{"formula": "Janus PtSSe", "case": "two-dimensional (2D) nanosheet, 2-layer stack", "xc": "rev-vdW-DF2", "remark": "doubtful", "ionisation energy [eV]": 5.77}
{"formula": "ZrTiSeSO₄", "case": "two-dimensional (2D) nanosheet", "xc": "PBEsol", "remark": "doubtful", "ionisation energy [eV]": 5.71}